Relaxed structures from a DFT study of Fe on Mg's site in Mg3CdTe4 (P-43m)

They can include metastable forms and reference structures, such as a clean host or a free molecule. Learned potentials proposed many of the starting structures, and made any amorphous part.

A periodic cell (Cd6FeMg17Te24, atomic moments summing to 3.6 μB), relaxed in r2SCAN+rVV10:
48
Lattice="6.4584 -6.4584 6.4584 6.4584 -6.4584 -6.4584 6.4584 12.9167 0" pbc="T T T"
Cd 6.464 -6.44 -6.434
Te 8.014 -4.768 -4.754
Te 11.297 -1.641 -4.819
Te 8.084 1.637 -4.815
Te 11.294 4.818 -4.812
Mg 9.669 -6.448 -3.226
Fe 6.459 -3.23 -3.228
Mg 9.669 -0.025 -3.237
Mg 12.938 3.211 -3.231
Mg 9.711 6.478 -3.233
Te 4.908 -4.763 -1.696
Te 8.014 -1.699 -1.698
Te 8.115 -8.112 -1.62
Te 11.291 -4.845 -1.627
Te 14.566 -1.645 -1.642
Te 4.805 1.645 -1.615
Te 11.278 1.613 -1.647
Te 8.106 4.833 -1.648
Mg 9.716 -9.694 0.034
Cd 12.916 -6.483 0.022
Cd 6.46 -6.446 -0.032
Mg 3.254 -3.221 -0.033
Mg 9.664 -3.243 -0.032
Mg 16.151 -3.233 0.011
Cd 6.458 -0.025 -0.029
Cd 12.924 -0.011 -0.009
Mg 3.204 3.231 0.034
Mg 9.691 3.223 -0.012
Cd 6.463 6.456 -0.009
Te 8.103 -4.841 1.631
Te 4.814 -1.626 1.635
Te 11.262 -1.643 1.608
Te 8.096 1.614 1.61
Te 14.544 1.632 1.639
Te 11.282 4.835 1.612
Te 8.117 8.092 1.606
Te 11.365 -8.151 1.701
Mg 9.708 -6.473 3.233
Mg 6.462 -3.231 3.223
Mg 12.898 -3.221 3.229
Mg 9.688 -0.007 3.222
Mg 6.473 3.205 3.227
Mg 12.907 3.244 3.226
Mg 9.694 6.461 3.224
Te 8.084 -8.078 4.83
Te 4.83 -4.823 4.826
Te 8.095 -1.638 4.825
Te 11.278 1.632 4.82

A periodic cell (Cd6FeMg17Te24, charge +2, atomic moments summing to 3.7 μB), relaxed in r2SCAN+rVV10 with forces of up to 0.11 eV/Å left:
48
Lattice="6.4584 -6.4584 6.4584 6.4584 -6.4584 -6.4584 6.4584 12.9167 0" pbc="T T T"
Te 11.322 -1.668 -4.795
Te 8.091 1.634 -4.781
Te 11.288 4.82 -4.78
Te 7.993 -4.75 -4.728
Mg 9.714 -0.02 -3.257
Mg 9.668 6.475 -3.257
Mg 9.698 -6.469 -3.208
Fe 6.458 -3.228 -3.235
Mg 12.948 3.205 -3.223
Te 4.924 -4.724 -1.708
Te 8 -1.741 -1.708
Te 11.281 -11.261 -1.627
Te 8.128 -8.111 -1.624
Te 11.322 -4.88 -1.625
Te 14.576 -1.648 -1.632
Te 4.795 1.649 -1.622
Te 11.29 1.605 -1.639
Te 8.095 4.843 -1.644
Cd 6.502 -6.47 -0.035
Cd 12.988 -6.47 0.014
Mg 9.707 -3.288 -0.044
Mg 3.212 -3.18 -0.045
Mg 16.152 -3.237 0.021
Cd 6.425 0.003 -0.035
Cd 12.939 -0.015 -0.011
Cd 19.312 0.003 0.014
Mg 3.233 3.245 0.035
Mg 9.69 3.224 -0.037
Mg 16.148 3.205 0.032
Cd 6.454 6.458 -0.008
Te 8.102 -4.836 1.621
Te 11.26 -1.656 1.591
Te 4.809 -1.623 1.615
Te 8.115 1.587 1.591
Te 11.267 4.868 1.588
Te 8.117 8.107 1.596
Te 11.378 -8.168 1.726
Te 14.516 1.661 1.662
Mg 6.456 -3.228 3.201
Mg 12.887 -3.21 3.232
Mg 9.703 -0.018 3.218
Mg 6.509 3.17 3.235
Mg 12.867 3.277 3.233
Mg 9.679 6.469 3.22
Mg 9.678 -6.451 3.254
Te 8.055 -8.047 4.833
Te 8.099 -1.665 4.834
Te 11.269 1.63 4.83

A periodic cell (Cd6FeMg17Te24, charge +4, atomic moments summing to 2.4 μB), relaxed in r2SCAN+rVV10 with forces of up to 0.19 eV/Å left:
48
Lattice="6.4584 -6.4584 6.4584 6.4584 -6.4584 -6.4584 6.4584 12.9167 0" pbc="T T T"
Te 11.332 -1.677 -4.795
Te 8 -4.747 -4.702
Te 8.071 1.632 -4.748
Te 11.312 4.831 -4.736
Mg 9.724 -0.023 -3.27
Mg 9.66 6.479 -3.254
Mg 9.715 -6.48 -3.218
Fe 6.461 -3.236 -3.247
Mg 12.961 3.176 -3.212
Te 7.973 -1.741 -1.762
Te 4.942 -4.712 -1.749
Te 11.283 1.589 -1.65
Te 8.095 4.857 -1.651
Te 8.148 -8.115 -1.628
Te 11.319 -4.891 -1.615
Te 14.584 -1.648 -1.61
Te 4.78 1.652 -1.629
Mg 9.71 -3.27 -0.051
Mg 9.688 3.223 -0.059
Cd 6.535 -6.502 -0.014
Cd 13.036 -6.439 0
Mg 3.208 -3.192 -0.048
Cd 6.392 0.031 -0.016
Cd 12.934 -0.008 -0.017
Cd 19.265 -0.041 -0.008
Mg 16.16 3.179 0.029
Mg 3.226 3.261 0.031
Cd 6.457 6.454 -0.016
Mg 16.153 -3.23 0.069
Te 8.109 -4.825 1.598
Te 4.81 -1.637 1.598
Te 11.239 -1.626 1.596
Te 8.115 1.581 1.568
Te 11.261 4.872 1.562
Te 8.13 8.088 1.598
Te 14.507 1.664 1.667
Te 11.369 -8.18 1.769
Mg 9.663 -6.443 3.25
Mg 6.46 -3.231 3.185
Mg 12.877 -3.182 3.24
Mg 9.688 0.007 3.242
Mg 6.527 3.172 3.241
Mg 12.845 3.277 3.231
Mg 9.691 6.451 3.229
Te 8.055 -8.043 4.839
Te 4.84 -4.801 4.824
Te 8.086 -1.671 4.828
Te 11.262 1.646 4.856

A periodic cell (Cd6FeMg17Te24, charge +4, atomic moments summing to 3.6 μB), relaxed in r2SCAN+rVV10 with forces of up to 0.11 eV/Å left:
48
Lattice="6.4584 -6.4584 6.4584 6.4584 -6.4584 -6.4584 6.4584 12.9167 0" pbc="T T T"
Te 7.981 -4.738 -4.674
Te 8.066 1.638 -4.734
Te 11.313 4.815 -4.737
Fe 6.462 -3.237 -3.253
Mg 9.742 -0.025 -3.284
Mg 9.651 6.47 -3.274
Mg 9.737 -6.5 -3.225
Mg 12.962 3.149 -3.214
Te 4.962 -4.694 -1.77
Te 7.949 -1.756 -1.78
Te 11.303 -11.246 -1.608
Te 8.147 -8.122 -1.637
Te 11.329 -4.899 -1.624
Te 14.591 -1.649 -1.62
Te 11.278 1.584 -1.636
Te 4.777 1.664 -1.642
Te 8.097 4.869 -1.64
Mg 9.72 -3.289 -0.069
Mg 3.197 -3.171 -0.052
Cd 6.54 -6.501 -0.041
Cd 13.034 -6.443 0.012
Cd 6.385 0.031 -0.044
Cd 12.957 -0.021 0
Cd 19.265 -0.039 0.005
Mg 9.687 3.223 -0.037
Mg 16.141 3.174 0.039
Mg 3.245 3.27 0.034
Cd 6.447 6.47 0.004
Mg 16.149 -3.24 0.062
Te 8.093 -4.811 1.583
Te 4.829 -1.644 1.59
Te 11.216 -1.625 1.573
Te 8.108 1.568 1.566
Te 11.27 4.89 1.561
Te 8.15 8.086 1.589
Te 14.496 1.67 1.67
Te 4.884 4.774 1.663
Te 11.389 -8.187 1.803
Mg 9.638 -6.419 3.244
Mg 6.46 -3.231 3.204
Mg 12.877 -3.152 3.236
Mg 6.539 3.17 3.241
Mg 12.836 3.276 3.239
Mg 9.706 6.465 3.247
Mg 9.674 -0.01 3.252
Te 8.048 -8.034 4.831
Te 8.079 -1.679 4.85
Te 11.254 1.637 4.844

A periodic cell (Cd6FeMg17Te24, charge -2, atomic moments summing to 2.3 μB), relaxed in r2SCAN+rVV10:
48
Lattice="6.4584 -6.4584 6.4584 6.4584 -6.4584 -6.4584 6.4584 12.9167 0" pbc="T T T"
Te 11.278 -1.637 -4.822
Te 8.078 1.63 -4.831
Te 11.3 4.822 -4.826
Te 8.021 -4.68 -4.695
Mg 9.637 -6.41 -3.279
Fe 6.46 -3.232 -3.163
Mg 9.639 -0.03 -3.219
Mg 6.441 3.201 -3.221
Mg 12.932 3.243 -3.222
Mg 9.742 6.484 -3.215
Te 11.27 -4.822 -1.659
Te 4.895 -4.747 -1.714
Te 8.032 -1.719 -1.72
Te 14.563 -1.656 -1.66
Te 11.275 1.625 -1.651
Te 8.106 4.818 -1.659
Te 8.127 -8.101 -1.622
Te 4.794 1.63 -1.613
Cd 6.431 -6.406 -0.053
Cd 6.498 -0.068 -0.052
Mg 9.75 -9.668 0.035
Mg 3.27 -3.247 -0.05
Mg 9.652 -3.217 -0.05
Mg 16.148 -3.232 0.022
Cd 12.928 -0.009 0
Mg 3.172 3.208 0.033
Mg 9.69 3.226 -0.001
Cd 6.46 6.453 -0.005
Cd 12.803 -6.532 0.052
Cd 0.12 0.062 0.054
Te 8.122 -4.831 1.636
Te 11.266 -1.651 1.63
Te 4.8 -1.633 1.636
Te 8.088 1.635 1.623
Te 14.562 1.634 1.639
Te 11.288 4.818 1.626
Te 8.111 8.104 1.626
Te 11.357 -8.238 1.768
Mg 9.739 -6.512 3.185
Mg 6.462 -3.231 3.214
Mg 9.674 -0.006 3.221
Mg 6.444 3.216 3.219
Mg 12.931 3.234 3.22
Mg 9.705 6.463 3.224
Te 8.107 -8.105 4.799
Te 4.837 -4.829 4.813
Te 8.089 -1.631 4.81
Te 11.277 1.644 4.805

A periodic cell (Cd6FeMg17Te24, charge -1, atomic moments summing to 2.8 μB), relaxed in r2SCAN+rVV10:
48
Lattice="6.4584 -6.4584 6.4584 6.4584 -6.4584 -6.4584 6.4584 12.9167 0" pbc="T T T"
Cd 6.526 -6.405 -6.411
Te 11.283 -1.637 -4.827
Te 8.082 1.625 -4.829
Te 11.299 4.829 -4.826
Te 8.029 -4.741 -4.732
Mg 9.652 -6.432 -3.253
Fe 6.462 -3.232 -3.227
Mg 9.643 -0.04 -3.212
Mg 12.932 3.228 -3.23
Mg 9.738 6.494 -3.211
Te 4.898 -4.739 -1.722
Te 8.028 -1.724 -1.72
Te 8.109 4.829 -1.652
Te 8.106 -8.102 -1.621
Te 11.281 -4.842 -1.623
Te 1.638 -1.625 -1.626
Te 14.557 -1.646 -1.643
Te 4.813 1.635 -1.618
Te 11.276 1.618 -1.648
Cd 6.425 -6.405 -0.066
Cd 6.495 -0.066 -0.063
Mg 9.733 -9.661 0.036
Cd 12.856 -6.52 0.047
Mg 3.278 -3.245 -0.042
Mg 9.642 -3.222 -0.038
Mg 16.151 -3.233 0.016
Cd 12.92 -0.003 -0.001
Mg 3.187 3.199 0.033
Mg 9.69 3.224 -0.002
Cd 6.467 6.448 -0.002
Te 8.096 -4.842 1.635
Te 4.818 -1.625 1.634
Te 11.268 -1.644 1.621
Te 8.083 1.619 1.615
Te 14.556 1.63 1.633
Te 11.293 4.832 1.617
Te 8.112 8.095 1.616
Te 11.352 -8.18 1.729
Mg 9.725 -6.489 3.205
Mg 6.46 -3.23 3.222
Mg 12.905 -3.239 3.231
Mg 9.68 -0.005 3.224
Mg 6.448 3.207 3.228
Mg 12.929 3.243 3.226
Mg 9.702 6.46 3.227
Te 4.833 -4.828 4.832
Te 8.09 -1.632 4.828
Te 11.285 1.633 4.819

A periodic cell (Cd6FeMg17Te24, charge +1, atomic moments summing to 4.3 μB), relaxed in r2SCAN+rVV10:
48
Lattice="6.4584 -6.4584 6.4584 6.4584 -6.4584 -6.4584 6.4584 12.9167 0" pbc="T T T"
Te 11.305 -1.657 -4.807
Te 8.086 1.64 -4.794
Te 11.294 4.817 -4.796
Te 7.988 -4.744 -4.728
Mg 9.692 -0.02 -3.257
Mg 9.687 6.474 -3.257
Mg 9.683 -6.462 -3.2
Fe 6.457 -3.229 -3.229
Mg 12.936 3.191 -3.232
Te 4.93 -4.737 -1.718
Te 7.991 -1.726 -1.718
Te 11.302 -4.86 -1.622
Te 14.573 -1.649 -1.638
Te 11.278 1.6 -1.646
Te 4.804 1.654 -1.623
Te 8.107 4.847 -1.648
Te 14.575 4.797 -1.622
Cd 6.497 -6.474 -0.01
Cd 12.977 -6.461 0.006
Mg 9.693 -3.264 -0.018
Mg 3.228 -3.199 -0.018
Mg 16.152 -3.235 0.014
Cd 6.42 0.004 -0.008
Cd 12.936 -0.011 -0.014
Cd 19.325 -0.005 0.004
Mg 9.689 3.222 -0.031
Mg 16.157 3.192 0.026
Mg 3.222 3.257 0.027
Cd 6.452 6.455 -0.012
Te 8.11 -4.842 1.63
Te 4.809 -1.625 1.635
Te 11.265 -1.636 1.597
Te 8.107 1.599 1.594
Te 11.267 4.851 1.592
Te 8.115 8.089 1.597
Te 11.387 -8.174 1.724
Te 14.53 1.649 1.65
Mg 6.463 -3.232 3.221
Mg 12.899 -3.196 3.228
Mg 9.699 -0.006 3.219
Mg 6.497 3.194 3.228
Mg 12.879 3.256 3.224
Mg 9.682 6.46 3.221
Mg 9.695 -6.46 3.257
Te 8.075 -8.068 4.833
Te 4.826 -4.818 4.82
Te 8.1 -1.646 4.819
Te 11.273 1.634 4.823

A periodic cell (Cd6FeMg17Te24, charge +3, atomic moments summing to 3 μB), relaxed in r2SCAN+rVV10 with forces of up to 0.11 eV/Å left:
48
Lattice="6.4584 -6.4584 6.4584 6.4584 -6.4584 -6.4584 6.4584 12.9167 0" pbc="T T T"
Te 11.34 -1.689 -4.785
Te 8.08 1.633 -4.752
Te 11.297 4.82 -4.753
Te 7.975 -4.743 -4.667
Mg 9.767 0.005 -3.283
Mg 9.62 6.448 -3.276
Mg 9.736 -6.51 -3.206
Fe 6.461 -3.229 -3.24
Mg 12.958 3.181 -3.22
Te 4.94 -4.702 -1.774
Te 7.976 -1.745 -1.778
Te 11.282 -11.241 -1.619
Te 8.137 -8.116 -1.63
Te 11.331 -4.905 -1.624
Te 14.583 -1.65 -1.621
Te 11.298 1.605 -1.633
Te 4.785 1.658 -1.628
Te 8.087 4.838 -1.637
Mg 9.734 -3.295 -0.053
Mg 3.183 -3.167 -0.05
Cd 6.518 -6.489 -0.035
Cd 13.035 -6.457 0.01
Mg 16.152 -3.24 0.035
Cd 6.405 0.023 -0.037
Cd 12.948 -0.011 -0.003
Cd 19.262 -0.019 0.006
Mg 9.689 3.221 -0.037
Mg 16.133 3.187 0.046
Mg 3.248 3.261 0.044
Cd 6.449 6.455 -0.003
Te 8.093 -4.816 1.585
Te 4.824 -1.642 1.583
Te 11.253 -1.647 1.577
Te 8.122 1.562 1.576
Te 11.258 4.886 1.569
Te 8.127 8.098 1.585
Te 14.502 1.677 1.675
Te 11.391 -8.174 1.802
Mg 6.459 -3.228 3.196
Mg 12.876 -3.188 3.235
Mg 9.712 -0.017 3.228
Mg 6.537 3.157 3.242
Mg 12.841 3.29 3.238
Mg 9.673 6.466 3.228
Mg 9.639 -6.408 3.265
Te 8.041 -8.024 4.832
Te 8.099 -1.681 4.838
Te 11.266 1.633 4.838

A periodic cell (Cd12FeMg35Te48, atomic moments summing to 3.6 μB), relaxed in r2SCAN+rVV10:
96
Lattice="6.4584 12.9167 6.4584 6.4584 6.4584 -12.9167 -6.4584 12.9167 -6.4584" pbc="T T T"
Te 1.574 21.073 -17.661
Mg 3.207 19.388 -16.142
Te 4.817 21.012 -14.555
Te 4.802 27.454 -14.553
Te 4.831 14.539 -14.539
Te 1.632 17.732 -14.547
Cd 6.452 6.483 -12.891
Mg 3.254 9.691 -12.892
Cd 0.003 12.914 -12.912
Cd 6.463 12.898 -12.891
Mg -3.224 16.147 -12.917
Mg 3.231 16.142 -12.91
Cd 0.003 19.4 -12.939
Cd 6.455 19.382 -12.916
Mg 3.204 22.603 -12.935
Cd 6.454 25.832 -12.917
Te 1.645 14.539 -11.272
Te 8.094 14.557 -11.273
Te 4.823 17.743 -11.279
Te -1.623 17.755 -11.296
Te 1.633 21.011 -11.275
Te 4.813 24.19 -11.294
Te 8.095 27.462 -11.277
Te 4.883 11.217 -11.205
Mg 3.251 6.476 -9.688
Mg 0.001 9.689 -9.684
Fe 6.458 9.687 -9.684
Mg -3.234 12.916 -9.682
Mg 3.251 12.9 -9.683
Mg 9.663 12.894 -9.685
Mg -0.003 16.142 -9.684
Mg 6.459 16.154 -9.683
Mg 3.228 19.376 -9.682
Mg 9.687 19.378 -9.684
Mg 6.458 22.608 -9.684
Mg 3.229 25.826 -9.688
Mg 6.458 29.055 -9.686
Te 4.879 8.162 -8.165
Te 8.032 11.214 -8.16
Te 1.637 11.281 -8.092
Te -1.651 14.555 -8.079
Te 4.823 14.558 -8.092
Te 1.629 17.741 -8.088
Te 8.093 17.745 -8.087
Te 4.823 21.014 -8.088
Te 1.634 24.198 -8.087
Te 8.106 24.193 -8.079
Te 4.823 27.461 -8.092
Cd 0.004 6.462 -6.462
Mg -3.232 9.688 -6.452
Mg 3.253 9.688 -6.476
Cd 0.003 12.917 -6.458
Cd 6.455 12.898 -6.479
Mg 3.231 16.15 -6.454
Mg 9.684 16.145 -6.457
Cd 6.464 19.384 -6.453
Mg 3.226 22.603 -6.451
Mg -3.256 16.142 -6.433
Cd -0.007 19.373 -6.45
Te 1.649 8.098 -4.835
Te -1.645 11.293 -4.819
Te 4.827 11.28 -4.821
Te 8.092 14.534 -4.836
Te 1.638 14.551 -4.822
Te -1.641 17.734 -4.817
Te 4.829 17.747 -4.821
Te 11.282 17.734 -4.82
Te 1.63 21.012 -4.813
Te 8.098 21.016 -4.817
Te 4.822 24.198 -4.818
Mg 0.001 3.23 -3.232
Mg -3.226 6.453 -3.225
Mg 3.231 6.457 -3.229
Mg 0 9.687 -3.232
Mg 6.457 9.687 -3.222
Mg 3.231 12.916 -3.228
Mg -0.001 16.143 -3.229
Mg 6.469 16.148 -3.234
Mg 3.228 19.374 -3.225
Mg -0.009 22.603 -3.216
Te 1.634 4.821 -1.635
Te 4.819 8.093 -1.632
Te 1.633 11.283 -1.632
Te 4.829 14.556 -1.639
Te 1.632 17.738 -1.635
Te 8.108 17.751 -1.639
Te 4.82 21.015 -1.635
Te 1.623 24.212 -1.613
Mg 3.229 9.69 0.005
Cd 6.458 12.919 0.001
Mg 3.231 16.147 0
Te 4.825 11.285 1.64
Te 1.637 14.556 1.638
Te 8.096 14.554 1.634
Te 4.828 17.744 1.632
Te 4.823 14.559 4.822

A periodic cell (Cd12FeMg35Te48, charge -1, atomic moments summing to 2.8 μB), relaxed in r2SCAN+rVV10:
96
Lattice="6.4584 12.9167 6.4584 6.4584 6.4584 -12.9167 -6.4584 12.9167 -6.4584" pbc="T T T"
Cd 0.045 19.438 -19.305
Te 1.561 21.093 -17.652
Mg 3.175 19.415 -16.171
Mg 3.236 12.915 -16.128
Mg 0.001 16.161 -16.143
Te 4.811 21.006 -14.551
Te 4.804 27.456 -14.562
Te 4.834 14.543 -14.536
Te 1.637 17.742 -14.542
Cd -0.046 19.433 -12.977
Mg 3.176 22.63 -12.962
Mg 3.285 9.718 -12.861
Cd 0.012 12.918 -12.911
Cd 6.415 12.856 -12.854
Mg 3.225 16.14 -12.917
Mg -3.22 16.158 -12.916
Cd 6.451 19.38 -12.922
Cd 6.447 25.836 -12.915
Te 1.648 14.541 -11.264
Te 4.825 17.736 -11.276
Te -1.622 17.752 -11.288
Te 1.634 21.007 -11.29
Te 4.814 24.183 -11.294
Te 8.094 27.463 -11.272
Te 4.903 11.204 -11.194
Mg 3.283 6.504 -9.656
Mg 0.014 9.691 -9.681
Fe 6.458 9.685 -9.684
Mg -3.234 12.921 -9.669
Mg 3.278 12.869 -9.712
Mg 9.635 12.865 -9.656
Mg -0.007 16.142 -9.69
Mg 6.459 16.13 -9.684
Mg 3.22 19.378 -9.695
Mg 9.697 19.38 -9.672
Mg 6.46 22.612 -9.683
Mg 3.229 25.83 -9.699
Te 4.899 8.176 -8.173
Te 8.017 11.197 -8.173
Te 1.641 11.288 -8.083
Te 4.822 14.542 -8.09
Te -1.647 14.566 -8.078
Te 1.633 17.739 -8.091
Te 8.093 17.737 -8.09
Te 4.821 21.009 -8.093
Te 11.282 21.012 -8.081
Te 1.633 24.194 -8.096
Te 8.108 24.185 -8.075
Te 4.824 27.465 -8.096
Cd 0.016 6.465 -6.459
Mg 3.278 9.656 -6.504
Cd -0.008 12.914 -6.46
Cd 6.506 12.856 -6.518
Mg 3.235 16.137 -6.464
Cd -0.01 19.368 -6.452
Cd 6.469 19.384 -6.45
Mg 3.23 22.606 -6.452
Mg -3.234 9.701 -6.447
Mg -3.282 16.116 -6.409
Mg 9.692 16.142 -6.448
Te 1.65 8.106 -4.829
Te -1.645 11.295 -4.807
Te 4.823 11.284 -4.835
Te 8.086 14.538 -4.834
Te 1.635 14.552 -4.821
Te -1.645 17.74 -4.823
Te 4.825 17.739 -4.821
Te 11.278 17.745 -4.823
Te 1.632 21.012 -4.817
Te 8.103 21.01 -4.819
Te 4.822 24.203 -4.814
Mg 0.004 3.232 -3.208
Mg 3.225 6.449 -3.231
Mg -0.006 9.681 -3.23
Mg 6.454 9.684 -3.246
Mg 3.235 12.906 -3.237
Mg -0.015 16.141 -3.23
Mg 6.476 16.145 -3.233
Mg 3.231 19.375 -3.225
Mg -0.002 22.605 -3.21
Te 1.639 4.829 -1.624
Te 4.822 8.094 -1.638
Te 1.637 11.278 -1.632
Te 4.825 14.553 -1.639
Te 1.631 17.736 -1.635
Te 8.107 17.752 -1.645
Te 4.82 21.019 -1.63
Te 1.622 24.21 -1.618
Mg 3.223 9.677 0.01
Cd 6.462 12.918 0.003
Mg 3.234 16.147 0.004
Te 1.638 8.083 1.639
Te 4.826 11.281 1.638
Te 1.639 14.55 1.641
Te 8.097 14.559 1.637
Te 4.832 17.744 1.638

A periodic cell (Cd12FeMg35Te48, charge +1, atomic moments summing to 4.3 μB), relaxed in r2SCAN+rVV10:
96
Lattice="6.4584 12.9167 6.4584 6.4584 6.4584 -12.9167 -6.4584 12.9167 -6.4584" pbc="T T T"
Te 1.53 21.09 -17.646
Mg 3.225 19.374 -16.113
Te 1.623 17.727 -14.556
Te 4.82 14.534 -14.538
Te 4.797 27.446 -14.541
Mg 3.232 16.149 -12.904
Cd 0.038 19.368 -12.902
Cd 6.463 19.38 -12.908
Mg 3.228 22.576 -12.912
Te 1.646 14.529 -11.277
Te 8.088 14.563 -11.262
Te 4.82 17.75 -11.279
Te -1.635 17.753 -11.297
Te 1.626 21.02 -11.266
Te 4.811 24.197 -11.296
Te 8.094 27.458 -11.278
Te 4.926 11.199 -11.193
Fe 6.455 9.688 -9.68
Mg 3.233 12.914 -9.655
Mg 0 16.143 -9.679
Mg 6.46 16.176 -9.68
Mg 3.233 19.376 -9.674
Mg 9.682 19.377 -9.688
Mg -0.001 22.604 -9.655
Mg 6.458 22.605 -9.682
Mg 3.229 25.82 -9.677
Mg 6.456 29.033 -9.685
Te 4.92 8.174 -8.171
Te 7.989 11.195 -8.169
Te 1.627 11.274 -8.098
Te -1.661 14.55 -8.074
Te 4.83 14.563 -8.101
Te 1.629 17.742 -8.085
Te 8.096 17.753 -8.083
Te 4.821 21.019 -8.085
Te 1.635 24.2 -8.08
Te 8.109 24.199 -8.071
Te 4.821 27.458 -8.09
Mg 3.233 9.717 -6.457
Cd 0.006 12.924 -6.452
Mg 9.682 16.152 -6.46
Cd 6.456 19.382 -6.458
Cd 12.873 19.37 -6.463
Mg 9.689 22.58 -6.45
Cd 6.449 25.826 -6.454
Mg 3.229 29.054 -6.461
Cd 6.421 12.931 -6.444
Mg -3.237 16.171 -6.445
Mg 3.231 16.155 -6.448
Cd -0.001 19.381 -6.447
Mg 3.222 22.602 -6.447
Te 1.649 8.09 -4.843
Te -1.653 11.298 -4.825
Te 4.834 11.273 -4.812
Te 1.643 14.55 -4.823
Te 8.104 14.531 -4.837
Te -1.633 17.728 -4.806
Te 4.832 17.75 -4.82
Te 11.289 17.73 -4.808
Te 1.628 21.013 -4.804
Te 8.089 21.022 -4.811
Te 4.816 24.2 -4.818
Mg 9.69 19.38 -3.256
Mg 3.231 6.462 -3.222
Mg 0.003 9.69 -3.23
Mg 3.232 12.923 -3.22
Mg 0.019 16.144 -3.225
Mg 6.468 16.15 -3.236
Mg 3.227 19.373 -3.225
Mg -0.016 22.602 -3.215
Mg 6.438 22.604 -3.227
Mg 3.219 25.831 -3.231
Te 1.623 4.809 -1.64
Te 4.815 8.09 -1.623
Te 1.634 11.284 -1.632
Te -1.633 14.559 -1.642
Te 4.836 14.559 -1.637
Te 1.638 17.74 -1.631
Te 8.116 17.758 -1.637
Te 4.816 21.012 -1.633
Te 1.625 24.215 -1.606
Cd 0.04 6.474 -0.005
Mg 3.233 9.696 0.007
Cd 6.455 12.917 0.002
Mg 3.233 16.145 -0.003
Cd 0.006 19.37 0
Cd 6.451 19.375 -0.008
Mg 3.224 22.595 0.006
Te 4.825 11.288 1.644
Te 8.095 14.55 1.631
Te 1.638 14.561 1.639
Te 4.827 17.744 1.627
Mg 3.223 6.452 3.21
Mg 6.456 16.144 3.204
Mg 3.23 19.364 3.224
Te 4.827 14.567 4.817

A periodic cell (Cd6FeMg17Te24, charge +1, net moment 5 μB), relaxed in HSE06:
48
Lattice="6.4584 -6.4584 6.4584 6.4584 -6.4584 -6.4584 6.4584 12.9167 0" pbc="T T T"
Te 11.305 -1.657 -4.807
Te 8.086 1.64 -4.794
Te 11.294 4.817 -4.796
Te 7.988 -4.744 -4.728
Mg 9.692 -0.02 -3.257
Mg 9.687 6.474 -3.257
Mg 9.683 -6.462 -3.2
Fe 6.457 -3.229 -3.229
Mg 12.936 3.191 -3.232
Te 4.93 -4.737 -1.718
Te 7.991 -1.726 -1.718
Te 11.302 -4.86 -1.622
Te 14.573 -1.649 -1.638
Te 11.278 1.6 -1.646
Te 4.804 1.654 -1.623
Te 8.107 4.847 -1.648
Te 14.575 4.797 -1.622
Cd 6.497 -6.474 -0.01
Cd 12.977 -6.461 0.006
Mg 9.693 -3.264 -0.018
Mg 3.228 -3.199 -0.018
Mg 16.152 -3.235 0.014
Cd 6.42 0.004 -0.008
Cd 12.936 -0.011 -0.014
Cd 19.325 -0.005 0.004
Mg 9.689 3.222 -0.031
Mg 16.157 3.192 0.026
Mg 3.222 3.257 0.027
Cd 6.452 6.455 -0.012
Te 8.11 -4.842 1.63
Te 4.809 -1.625 1.635
Te 11.265 -1.636 1.597
Te 8.107 1.599 1.594
Te 11.267 4.851 1.592
Te 8.115 8.089 1.597
Te 11.387 -8.174 1.724
Te 14.53 1.649 1.65
Mg 6.463 -3.232 3.221
Mg 12.899 -3.196 3.228
Mg 9.699 -0.006 3.219
Mg 6.497 3.194 3.228
Mg 12.879 3.256 3.224
Mg 9.682 6.46 3.221
Mg 9.695 -6.46 3.257
Te 8.075 -8.068 4.833
Te 4.826 -4.818 4.82
Te 8.1 -1.646 4.819
Te 11.273 1.634 4.823

A periodic cell (Cd6FeMg17Te24, net moment 4 μB), relaxed in HSE06:
48
Lattice="6.4584 -6.4584 6.4584 6.4584 -6.4584 -6.4584 6.4584 12.9167 0" pbc="T T T"
Cd 6.462 -6.446 -6.442
Te 8.046 -4.794 -4.766
Te 11.293 -1.64 -4.821
Te 8.086 1.636 -4.817
Te 11.294 4.817 -4.817
Mg 9.677 -6.457 -3.221
Fe 6.459 -3.231 -3.228
Mg 9.678 -0.015 -3.237
Mg 12.935 3.213 -3.231
Mg 9.702 6.468 -3.236
Te 4.875 -4.792 -1.686
Te 8.045 -1.672 -1.688
Te 11.291 -4.839 -1.628
Te 1.63 -1.626 -1.63
Te 14.561 -1.642 -1.639
Te 4.811 1.645 -1.618
Te 11.284 1.618 -1.644
Te 8.1 4.829 -1.646
Te 14.568 4.805 -1.619
Mg 9.712 -9.695 0.027
Cd 6.464 -6.45 -0.024
Cd 12.919 -6.478 0.015
Mg 3.251 -3.224 -0.024
Mg 9.668 -3.24 -0.024
Mg 16.15 -3.233 0.008
Cd 6.457 -0.019 -0.023
Cd 12.922 -0.009 -0.008
Mg 3.209 3.231 0.027
Mg 9.691 3.223 -0.014
Cd 6.463 6.454 -0.008
Te 8.1 -4.836 1.634
Te 4.818 -1.628 1.635
Te 11.269 -1.641 1.611
Te 8.095 1.619 1.612
Te 14.545 1.633 1.637
Te 11.284 4.831 1.612
Te 8.111 8.091 1.611
Te 11.332 -8.126 1.692
Mg 9.7 -6.464 3.237
Mg 6.46 -3.232 3.224
Mg 12.902 -3.222 3.228
Mg 9.69 -0.004 3.221
Mg 6.47 3.21 3.226
Mg 12.909 3.24 3.225
Mg 9.692 6.457 3.221
Te 4.826 -4.827 4.824
Te 8.097 -1.638 4.821
Te 11.282 1.632 4.822
